Computed values

molybdenum nitride trichloride (#2) by B3LYP => calculated largest spacing between adjacent energy levels near the Fermi level 3.032 eV, calculated ε(lowest unoccupied) − ε(highest occupied) 3.032 eV
ordered Sn₀.₃₇₅Ge₀.₆₂₅ (#115), Sb at the Ge position (next to 2 Ge and 2 Sn), site fraction 1/20 by PBEsol => average DOS within approximately ±0.4 eV of the Fermi level 0.143 states/eV per atom
Hf2ZrV2Se10 (C2/m) by rVV10 => average DOS within approximately ±0.4 eV of the Fermi level 0.503 states/eV per atom, spin polarisation in the vicinity of the Fermi level 67.45 %, largest local spin magnetic moment μ_spin 1.267 μB
Ga₄BAs₄Sb (#160), neutral Sb antisite on the As site (site 3 of 4), relative to the pure elements, supercell of 40 atoms by PBEsol => formation energy 0.73 eV